Simulation summary

| Compound | Case | Functional | Remark | Harmonic wavenumber [cm-1] |
|---|---|---|---|---|
| α-cristobalite SiO2(101) surface with 4.9 single silanol groups per nm² | band of the symmetric Si-C stretch of CH3 bonded to Si (mixed with the symmetric Si-O stretch of O bonded to two Si; one mode per cell) at the reacting site before the step O-SiMe3* + Sn(NMe2)4 → O-Sn(NMe2)3* + SiMe3(NMe2) (earlier: SiMe3(NMe2) binds at O-H and loses NMe2 as HNMe2), 1.6 nm² cell | DFT-PBEsol | such values missed their lab check in r2SCAN+rVV10; less sure, as it couples to atoms that were held | 586 |